crystal; symmetry; theory; calculated band gap [eV]
Hg3O2(BF4)I2; P21/c; HSE06; 1.10